First-principles data

When the La-Y-Zn-Ga compound La2Y2Zn3Ga (No. 160) is calculated with r2SCAN+SOC (remark: doubtful: it includes the strain energy of another functional's geometry), the energy of mixing from La4Zn3Ga and Y4Zn3Ga in the R-3m structure is 22.23 meV/atom.
We ran r2SCAN+rVV10 on a cadmium dopant on a copper site (Cd_Cu) in delafossite YCuO2 (No. 166) (substituted fraction x = 1/7) and found that its substitution energy is 1.05 eV.
We ran r2SCAN+D3(BJ) on a neutral zirconium self-interstitial (Zr_i) in Hf2ZrS4Se2 (No. 164) (simulation box of 36 atoms) and found that its largest shift of a host atom is 0.133 Å.
We ran r2SCAN meta-GGA on In substituting for Mg in Mg4CuGa (I422) (1 in 16) and found that its density of states within about 0.4 eV of the Fermi level is 0.351 states/eV per atom.
We ran HSE06 hybrid DFT on a neutral aluminum-site vacancy (V_Al) (site 4 of 4) in Al6As5Sb (No. 146) (48-atom host supercell, chemical potentials taken from the elemental phases) (remark: doubtful: it includes the strain energy of another functional's geometry) and found that its formation energy is 5.23 eV.
Experiment gives YTiO3 (Pnma) an ordered moment of 0.77 μB (powder, for Ti, low temperature, neutron diffraction). We ran DFT (PBEsol) on perovskite YTiO3 (No. 62) and found that its density of states within about 0.4 eV of the Fermi level is 0.392 states/eV per atom, its spin polarisation near the Fermi level is 63.14 % and its largest spin moment on one atom is 0.659 μB.
When Y2Cu2Ga (Cmmm) is calculated with SevenNet-l3i5 (machine-learned potential), the bulk modulus is 64 GPa.
When the (010) surface of Sc-Pd-Au compound ScPdAu4 (No. 12) (d_slab = 4.3 Å) is calculated with HSE12s (remark: doubtful: it includes the strain energy of another functional's geometry), the surface energy is 1.14 J/m².
When a neutral platinum-on-yttrium antisite (Pt_Y) (site 2 of 2) in Y-Ta-Pt compound Y3TaPt12 (No. 123) (simulation box of 32 atoms) is calculated with DFT-LDA, the density of states within about 0.4 eV of the Fermi level is 0.644 states/eV per atom.
We ran HSE06 hybrid DFT on a neutral magnesium-site vacancy (V_Mg) in magnesium bismuth nitride Mg6Bi2N (No. 225) (36-atom host supercell, chemical potentials taken from the elemental phases) (remark: doubtful: it includes the strain energy of another functional's geometry) and found that its formation energy is -0.56 eV.
When a thin (110)-oriented layer of Hf-Pd-Sn compound HfPd2Sn (roughly 9 Å in thickness, outermost Hf sites occupied by Zr) is calculated with r2SCAN meta-GGA, the density of states within about 0.2 eV of the Fermi level is 0.586 states/eV per atom.
When a neutral Se-on-Sn antisite (site 2 of 2) in Ta2Sn3Se10 (P-1) (30-atom cell) is calculated with r2SCAN meta-GGA, the density of states within about 0.4 eV of the Fermi level is 0.227 states/eV per atom.
We ran MACE-MPA-0 (machine-learned potential) on Nb substituting for Hf in HfTi5N5 (C2/m) (1 in 4) and found that its substitution energy is 1.37 eV.
When a tin dopant on a germanium site (Sn_Ge) in magnesium gold germanide MgAu6Ge (No. 123) (substituted fraction x = 1/4) is calculated with r2SCAN meta-GGA, the density of states within about 0.4 eV of the Fermi level is 0.335 states/eV per atom.
We ran MACE-MPA-0 (machine-learned potential) on the zirconium titanium nickel germanide ZrTi2Ni4Ge4 (No. 44) and found that its volume is 14.4 Å³ per atom.
When the (11-20) surface of NaFeO6I (No. 149) (d_slab = 10.0 Å) is calculated with PBEsol+U, the net magnetic moment is 0.44 μB per atom.